DFT results

| compound | space group | case | functional | computed E_gap [eV] | experimental value |
|---|---|---|---|---|---|
| (11-20)-oriented 2H-CuYO2 surface | P6_3/mmc | 3.5 Å thick | HSE06 | 3.79 | bulk CuYO2 (phase not stated): optical gap = 3.5 eV |